Simulation summary

LiHfNO (space group P6̄m2) by DFT-PBEsol -> lowest zone-center optical phonon frequency (negative if imaginary) 251.9 cm⁻¹, lattice thermal conductivity κL along c at 300 K 49.92 W/(m K), average ε∞ 5.223, directionally averaged long-wavelength refractive index 2.285
Cs2ScAlTe4 (space group C2), +3% biaxial strain in the (001) plane by DFT-r2SCAN -> lowest zone-center optical phonon frequency (negative if imaginary) 17.93 cm⁻¹, average ε∞ 4.099, directionally averaged long-wavelength refractive index 2.025
ordered Cd₀.₇₅Zn₀.₂₅Se₀.₅Te₀.₅ (space group R3m) by optPBE-vdW -> lowest zone-center optical phonon frequency (negative if imaginary) 22.36 cm⁻¹
BaSr₂ZrAl₂O₉ (space group P3̄m1) by PET-OMat-S (machine-learned potential) -> lowest zone-center optical phonon frequency (negative if imaginary) 98.08 cm⁻¹
τ-MnAl (space group P4/mmm), +0.5% uniaxial strain along [100] by HISS (remark: doubtful) -> lowest zone-center optical phonon frequency (negative if imaginary) 220.2 cm⁻¹
ordered Ti₂Mo₀.₅W₀.₅C₂ (space group Pm), +1.5% biaxial strain in the (001) plane by PET-MAD-S 1.6 (machine-learned potential) -> lowest zone-center optical phonon frequency (negative if imaginary) 97.39 cm⁻¹
HfSn₂S₄Se₂ (space group P3̄m1) by BEEF-vdW -> lowest zone-center optical phonon frequency (negative if imaginary) 14.23 cm⁻¹
ordered Sn₀.₁Ge₀.₉ (space group I4̄m2) by DFT-r2SCAN -> lowest zone-center optical phonon frequency (negative if imaginary) 54.15 cm⁻¹
PbTe (space group P6₃/mmc), +2.4% biaxial strain in the (11-20) plane, other dimensions held by DFT-PBEsol -> lowest zone-center optical phonon frequency (negative if imaginary) -35.74 cm⁻¹
Ca₂RhCuGa (space group Imm2) by PET-OMat-S (machine-learned potential) -> lowest zone-center optical phonon frequency (negative if imaginary) 105.3 cm⁻¹
ordered Sn₀.₅Ge₀.₅ (space group P3m1) by GFN1-xTB (tight binding) -> lowest zone-center optical phonon frequency (negative if imaginary) 22.08 cm⁻¹
InScZnO₄ (space group R3m) by SevenNet-0 (machine-learned potential) -> lowest zone-center optical phonon frequency (negative if imaginary) 77.57 cm⁻¹